DFT results

At the r²SCAN level, Mn5Ga6 in C2/m shows a mean Bader charge (Mn) of 0.34 e and a mean Bader charge (Ga) of -0.28 e. According to r²SCAN, MgIn2Sn2 in P4/mbm has a mean Bader charge (Mg) of 1.41 e, a mean Bader charge (In) of 0.06 e and a mean Bader charge (Sn) of -0.76 e. According to r²SCAN+rVV10, hexagonal Eu(SH)Br in #186 has a mean Bader charge (Eu) of 1.54 e, a mean Bader charge (H) of 0.01 e, a mean Bader charge (S) of -0.76 e and a mean Bader charge (Br) of -0.79 e. At the r²SCAN+rVV10 level, trigonal BaSrAg2Bi2 in #164 shows a mean Bader charge (Ba) of 1.31 e, a mean Bader charge (Sr) of 1.42 e, a mean Bader charge (Ag) of -0.39 e and a mean Bader charge (Bi) of -0.98 e. At the r²SCAN level, monoclinic Sc2PtSn2 in #12 shows a mean Bader charge (Sc) of 1.54 e, a mean Bader charge (Pt) of -1.88 e and a mean Bader charge (Sn) of -0.60 e. According to r²SCAN+rVV10, monoclinic K2CeAcTe4 in #10 has a mean Bader charge (K) of 0.80 e, a mean Bader charge (Ce) of 1.73 e, a mean Bader charge (Ac) of 1.91 e and a mean Bader charge (Te) of -1.31 e. According to r²SCAN, Ti3NiIr2ZnAl2 in Amm2 has a mean Bader charge (Ti) of 1.46 e, a mean Bader charge (Ni) of -2.35 e, a mean Bader charge (Ir) of -2.56 e, a mean Bader charge (Zn) of -0.12 e and a mean Bader charge (Al) of 1.61 e. According to r²SCAN+rVV10, C12H8Cl2CuN4 in P21/c has a mean Bader charge (Cu) of 1.06 e, a mean Bader charge (C) of 0.36 e, a mean Bader charge (N) of -1.28 e, a mean Bader charge (H) of 0.14 e and a mean Bader charge (Cl) of -0.64 e. According to r²SCAN, tetragonal NbFe4Pt5 in #123 has a mean Bader charge (Nb) of 1.15 e, a mean Bader charge (Fe) of 0.77 e and a mean Bader charge (Pt) of -0.85 e. According to r²SCAN, monoclinic In2Ga5 in #12 has a mean Bader charge (In) of 0.23 e and a mean Bader charge (Ga) of -0.09 e. At the r²SCAN level, tetragonal SrAg3In4 in #123 shows a mean Bader charge (Sr) of 1.43 e, a mean Bader charge (Ag) of -0.69 e and a mean Bader charge (In) of 0.16 e. According to r²SCAN, monoclinic Ca8Pt2Ge in #8 has a mean Bader charge (Ca) of 1.18 e, a mean Bader charge (Pt) of -3.39 e and a mean Bader charge (Ge) of -2.67 e. According to r²SCAN+rVV10, rhombohedral Cs4CaCl6 in #167 has a mean Bader charge (Cs) of 0.86 e, a mean Bader charge (Ca) of 1.58 e and a mean Bader charge (Cl) of -0.84 e. At the r²SCAN level, orthorhombic DyNiGa in #62 shows a mean Bader charge (Dy) of 1.48 e, a mean Bader charge (Ni) of -0.96 e and a mean Bader charge (Ga) of -0.52 e. At the r²SCAN level, rhombohedral PtBi2S in #166 shows a mean Bader charge (Pt) of -0.96 e, a mean Bader charge (Bi) of 0.91 e and a mean Bader charge (S) of -0.86 e. At the r²SCAN level, tetragonal PrPt3B in #99 shows a mean Bader charge (Pr) of 1.77 e, a mean Bader charge (Pt) of -0.69 e and a mean Bader charge (B) of 0.31 e. According to r²SCAN, monoclinic Li3Mg2USe6 in #12 has a mean Bader charge (Li) of 0.90 e, a mean Bader charge (Mg) of 1.69 e, a mean Bader charge (U) of 2.03 e and a mean Bader charge (Se) of -1.35 e. According to r²SCAN+rVV10, monoclinic C17H15ClO2 in #4 has a mean Bader charge (C) of 0.10 e, a mean Bader charge (H) of 0.06 e, a mean Bader charge (O) of -1.18 e and a mean Bader charge (Cl) of -0.25 e. At the r²SCAN level, monoclinic Sc3Co2Si4 in #12 shows a mean Bader charge (Sc) of 1.54 e, a mean Bader charge (Co) of -0.85 e and a mean Bader charge (Si) of -0.73 e. According to r²SCAN, tetragonal Sc2Mg3Zr in #123 has a mean Bader charge (Sc) of 0.95 e, a mean Bader charge (Mg) of 0.15 e and a mean Bader charge (Zr) of -2.34 e. At the r²SCAN+rVV10 level, monoclinic KAgPuTeSe2 in #11 shows a mean Bader charge (K) of 0.81 e, a mean Bader charge (Ag) of 0.09 e, a mean Bader charge (Pu) of 1.77 e, a mean Bader charge (Te) of -0.55 e and a mean Bader charge (Se) of -1.06 e. At the r²SCAN level, orthorhombic PrNiGe2 in #63 shows a mean Bader charge (Pr) of 1.53 e, a mean Bader charge (Ni) of -0.48 e and a mean Bader charge (Ge) of -0.52 e. At the r²SCAN+rVV10 level, monoclinic Y6Sn2TeSe3 in #12 shows a mean Bader charge (Y) of 1.69 e, a mean Bader charge (Sn) of -1.98 e, a mean Bader charge (Te) of -1.48 e and a mean Bader charge (Se) of -1.58 e. At the r²SCAN level, orthorhombic Mg4PdSn2 in #65 shows a mean Bader charge (Mg) of 1.49 e, a mean Bader charge (Pd) of -2.53 e and a mean Bader charge (Sn) of -1.71 e.